First-principles data

At the hybrid DFT (HSE06) level, La2CoO4 (Cmce) (spins ferromagnetic) shows a highest spin moment of any atom of 0.932 μ_B. Experiment gives La2CoO4 (Cmce) an ordered moment of 2.9 μB (for Co).
According to DFT-PBEsol, CaZrIrAl (F-43m) has an elastic constant C44 of 56.34 GPa, a polycrystalline Poisson's ratio ν (Hill average) of 0.320, a polycrystalline longitudinal elastic wave velocity vl of 4.910 km/s, a speed of sound (shear waves, polycrystal) of 2.524 km/s and a Debye temperature from elastic constants of 322.6 K.
According to optB88-vdW, VAu2 (Immm) (remark: not the ground state) has an average DOS within approximately ±0.2 eV of the Fermi level of 1.080 states/eV per atom, a mean carrier speed at the Fermi energy of 2.237 10⁵ m/s, a degree of spin polarisation around EF of 69.16 % and a highest spin moment of any atom of 1.538 μ_B.
At the PET-OMAD-S (machine-learned potential) level, TaNbC2 (P-6m2) (at 20 GPa) (remark: without LO-TO splitting) shows a highest phonon wavenumber at q = 0 (without LO–TO splitting) of 800 cm-1.
According to PET-OMAD-S (machine-learned potential), In5NP2As2 (R3m) has a G_VRH of 27.57 GPa, a VRH Young's modulus of 72.45 GPa, an elastic constant C11 of 105.0 GPa, an elastic constant C12 of 46.10 GPa, an elastic constant C13 of 39.17 GPa and an elastic constant C33 of 126.2 GPa.
At the DFT (r2SCAN) level, SnHg4SeTe4 (Imm2) shows a theoretical energy gap of 0.31 eV.
According to SOGGA11, W2CrMn (Fm-3m) (on the lattice of V2CrMn) has an elastic constant C44 of 134.0 GPa, a highest spin moment of any atom of 0.000 μ_B, a polycrystalline Poisson's ratio ν (Hill average) of 0.333, a polycrystalline longitudinal elastic wave velocity vl of 5.963 km/s, a speed of sound (shear waves, polycrystal) of 2.983 km/s and a Debye temperature from elastic constants of 426.0 K.
According to PBEsol+DMFT, VMo3Se5Te3 (P3m1) has a highest long-lived on-site d-electron moment in the paramagnetic (PM) phase of 1.041 μ_B, a largest unscreened (instantaneous) d-shell local moment of 2.144 μ_B and a m*/m_band of 1.708.
At the DFT (r2SCAN) level, BaSiO3 (P212121) (-3.6% biaxial strain in the (100) plane, other dimensions held) shows an average nearest-neighbour interatomic distance of 1.800 Å, a d_min(Si–first shell) of 1.591 Å and a longest Si–neighbour distance in the first coordination sphere of 1.667 Å.
At the vdW-DF2 level, Ca2CoPdZn (Imm2) (on the lattice of Ca2IrPdZn) shows an average DOS within approximately ±0.2 eV of the Fermi level of 0.605 states/eV per atom, a degree of spin polarisation around EF of -17.55 % and a highest spin moment of any atom of 0.243 μ_B.
According to DFT-PBEsol, Mg2SnSiN4 (I-42m) has an incompressibility of 158 GPa.
At the DFT (r2SCAN) level, Ni3Cu2Zn3 (Immm) shows a longest Ni–neighbour distance in the first coordination sphere of 2.942 Å.